Task: estimate the HSE06 result for Na2HPO4 (P21, monoclinic).
Answer: theoretical Eg^dir 6.82 eV

Task: estimate the HSE06+D3 result for LiMnF4 (P21/c, monoclinic).
Answer: theoretical Eg^dir 4.50 eV and density ρ 3.53 g/cc

Q: What does HSE06 give for Cs2Na2ZrTe4 (C222, orthorhombic)?
A: The theoretical Eg^dir is 2.51 eV.

Q: What does HSE06 give for kyawthuite (BiSbO4)?
A: The theoretical Eg^dir is 4.42 eV.

Task: estimate the HSE06 result for Ra2MgUO6 (R-3m).
Answer: theoretical Eg^dir 3.76 eV

Task: estimate the HSE06 result for BiCdO2Br (I4mm).
Answer: theoretical Eg^dir 2.91 eV

Task: estimate the HSE06 result for Cs3NbF8 (I-42m, tetragonal).
Answer: theoretical Eg^dir 6.16 eV

Q: What does PBE0 give for SrCrO2 (P4/mmm)?
A: The theoretical Eg^dir is 3.27 eV and the density ρ is 5.24 g/cc.

Q: What does r2SCAN give for ordered K0.5Li0.5F (Pna21, orthorhombic)?
A: The theoretical Eg^dir is 7.35 eV.

Task: estimate the HSE06 result for ordered BiGa0.5Al0.5O3 (Cm, monoclinic).
Answer: theoretical Eg^dir 3.78 eV

Q: What does HSE06 give for ZrIBr (Pnma, orthorhombic)?
A: The theoretical Eg^dir is 0.92 eV.

Q: What does HSE06 give for Ba2LaCuSe4 (Cmc21, orthorhombic)?
A: The theoretical Eg^dir is 2.00 eV.